DFT results

r2SCAN with semicore states predicts that an O atom (bonded to 1 Ga and 3 Zn at 1.82 to 2.09 Å) in low-density non-crystalline InGaZnO₄ (mass density 5.24 g/cm³) (sample 4, generated by quenching, no defect introduced) (remark: such values missed their lab check; a learned potential made the glass) has a ¹⁷O quadrupole coupling constant (C_Q) of -2.92 MHz.